| Compound | Symmetry | Theory | E_mix (ref. PtIn₂ and PtMg₂, both Fm-3m) [meV atom⁻¹] |
|---|---|---|---|
| InMgPt | F-43m | RPA@r2SCAN | -33.64 |